Calculated properties

compound; system; theory; remark; log10(rate/s⁻¹) per free site from the gas at 1 Torr, 700 °C; log10(rate/s⁻¹) per free site from the gas at 1 Torr, 900 °C; log10(rate/s⁻¹) per free site from the gas at 1 Torr, 1100 °C
otherwise clean (11-20)-oriented GaN surface; "reaction H2(g) + CH3* → H* + CH4(g) (exchange with a surface group; the molecule's H atom bonds to the surface group's C atom, and the rest of the molecule stays on the surface) at a surface Ga atom, H on an adjacent N, 1.14 nm² surface cell"; transition-state theory on RPBE//r2SCAN+rVV10; not checked against measurements; -4.2; -3.0; -2.0